Simulation summary

We ran transition-state theory on ωB97M-V on the gas-phase reaction MoOBr4 + NH3 → MoOBr3(NH2) + HBr (remark: not checked against measurements; the program warned about an electronic state; the barrier from the reactants' complex may be much higher) and found that its log10 of the pseudo-first-order rate constant in s⁻¹ at 100 Pa of co-reactant and 300 °C is -2.7 and its log10 of the pseudo-first-order rate constant in s⁻¹ at 100 Pa of co-reactant and 400 °C is -2.0.
We ran transition-state theory on ωB97M(2)//PBE0-D3(BJ) on the gas-phase reaction AlMeCl2 + HF → AlFCl2 + CH4 (remark: not checked against measurements; the reactants first form a complex; the barrier from the reactants' complex may be much higher) and found that its log10 of the pseudo-first-order rate constant in s⁻¹ at 100 Pa of co-reactant and 200 °C is 3.4, its log10 of the pseudo-first-order rate constant in s⁻¹ at 100 Pa of co-reactant and 300 °C is 3.2 and its log10 of the pseudo-first-order rate constant in s⁻¹ at 100 Pa of co-reactant and 400 °C is 3.1.